Cr2ZrS4 (space group C2/m), (001) surface plane, 16.2 Å thick / r²SCAN / E_vac − EF: 4.45 eV
Ba5Ga5Sn (space group P-6m2), Al_Sn defect, substituted fraction x = 1/4 / HSE / substitutional energy: 1.90 eV
Hf6AlAs2 (space group P-62m) / HSE / DOS within ~0.2 eV of EF: 0.212 states/eV per atom
TiNi5 (space group Cmmm) / GGA-PBEsol (remark: without LO-TO splitting) / highest phonon wavenumber at q = 0 (without LO–TO splitting): 282 cm-1
La3Y5S8 (space group R-3m), neutral H_i defect, 32-atom supercell, referenced to the pure elements / vdW-DF2 (remark: doubtful: it includes the strain energy of another functional's geometry) / formation energy: -0.02 eV
Fr3Bi (space group Fm-3m), Ge substituting for Bi, 1 in 8 / PET-MAD-S 1.6 (machine-learned potential) / substitutional energy: 2.06 eV
TiIrRhGa (space group I-4m2), neutral Rh_Ti defect, 32-site supercell / r²SCAN+SOC / DOS within ~0.4 eV of EF: 0.320 states/eV per atom
YbCuPbSe3 (space group Cmcm), neutral H_i defect, 36-site supercell / MS-B86bl / DOS within ~0.4 eV of EF: 0.578 states/eV per atom
wurtzite cadmium telluride (space group P63mc), Ge_Te defect, dopant: Ge, 25% / AM05 / calculated energy separation between the highest filled and lowest empty states: 0.000 eV
W2TiMoTe8 (space group P-6m2) / r²SCAN+rVV10 / DOS within ~0.4 eV of EF: 0.231 states/eV per atom
In5N2As3 (space group Cm), Si_N defect, substituted fraction x = 1/6 / WC / DOS within ~0.4 eV of EF: 0.195 states/eV per atom
Ca2RuH6 (space group Fm-3m), (111) surface plane, 12.3 Å thick / DFT-LDA / electron affinity (EA): 1.73 eV
MgTa2Se2S2 (space group Pnnm) / PET-MAD-S 1.6+D3(BJ) (machine-learned potential) / ΔEf: -1.26 eV atom⁻¹
Sc3PdO (space group Cmcm), (110) surface, 12.7 Å film / optPBE-vdW / calculated electronic band gap: 0.00 eV
Ag2Cu3 (space group R-3m), (10-11) surface plane, 9.4 Å thick / r²SCAN / average nearest-neighbor distance: 2.525 Å / z_max − z_min of the slab's atomic positions: 8.376 Å / minimum nearest-neighbour distance: 2.426 Å
MnFe4PtNi2 (space group Cm) / GGA-PBEsol / minimum nearest-neighbour distance: 2.377 Å
LaIr2Al2 (space group P4/nmm), (100) surface plane, 8.5 Å thick / HSE (remark: doubtful: it includes the strain energy of another functional's geometry) / surface energy γ: 1.68 J m⁻²
SrCu3Si2 (space group P63/mmc) / HISS / DOS within ~0.4 eV of EF: 0.295 states/eV per atom
Tl2MnSiSe4 (space group I-42m), (100) surface plane, 7.9 Å thick / r²SCAN+rVV10 (remark: not the ground state) / total magnetic moment per atom: 0.62 μB per atom
LaIr2Ga2 (space group I4/mmm), Pb_Ga defect, substituted fraction x = 1/10 / vdW-DF-cx (remark: doubtful: it includes the strain energy of another functional's geometry) / substitutional energy: 1.92 eV
ScIrCoSn (space group F-43m), (110) surface plane, 8.9 Å thick / r²SCAN / E_vac − EF: 4.03 eV
CdCo2F6 (space group P-31m), (10-10) surface plane, 17.9 Å thick / r²SCAN+rVV10 / largest single-site spin moment (m_max): 2.699 Bohr magnetons
Fe5Co4Ni (space group P4/m) / GGA-PBEsol / DOS within ~0.4 eV of EF: 1.000 states/eV per atom / spin polarization near EF: -68.56 % / largest single-site spin moment (m_max): 2.688 Bohr magnetons
Y2PtTe (space group R3m), (11-20) surface plane, 8.3 Å thick / GGA-PBEsol / calculated electronic band gap: 0.00 eV